DFT results

| crystal | functional | remark | result |
|---|---|---|---|
| one Sn atom on free-standing monolayer 1T-PtSe2 with two Se vacancies, one in each face and as close as they can be | r²SCAN+rVV10 | this method missed its lab check; may not be converged | binding energy at the most stable site, relative to the free atom (positive = bound) 4.38 eV; energy at the penetration transition state, referenced to the free atom -3.02 eV; ΔE at the most stable site vs. bulk Sn -0.99 eV; energy at the through-sheet saddle point with respect to bulk tin 0.37 eV; energy change from an adatom on the pristine sheet to the most stable site -2.75 eV; energy difference between the penetration transition state and an adatom on the pristine sheet, positive if the transition state is higher -1.40 eV |
| Y adatom on a free-standing 1H-NbS2 monolayer with a V_S2 column vacancy (top and bottom S of the same column missing) | rev-vdW-DF2 | the same calculation in r2SCAN+rVV10 missed its lab check; a lower state that displaces an atom of the sheet isn't counted | binding energy at the most stable site, relative to the free atom (positive = bound) 6.58 eV; ΔE at the most stable site vs. bulk Y -2.35 eV; energy change from an adatom on the pristine sheet to the most stable site 0.61 eV |
| single Li atom on freestanding 1T-ZrS2 monolayer with one S vacancy in the top S layer | RPBE on r²SCAN+rVV10 geometries | the same calculation in r2SCAN+rVV10 missed its lab check | binding energy at the most stable site, relative to the free atom (positive = bound) 2.75 eV; energy at the penetration transition state, referenced to the free atom -0.65 eV; energy change from an adatom on the pristine sheet to the most stable site 0.08 eV; energy difference between the penetration transition state and an adatom on the pristine sheet, positive if the transition state is higher 2.18 eV |
| one Cs atom on a substrate-free 1H-NbS2 single layer with an isolated S vacancy in the upper atomic plane of S | r²SCAN+rVV10 on rev-vdW-DF2 geometries | this method missed its lab check; noisy, as this method makes the sheet falsely magnetic; a site away from the opening is lower | binding energy at the most stable site, relative to the free atom (positive = bound) 3.82 eV; energy change from an adatom on the pristine sheet to the most stable site 0.04 eV |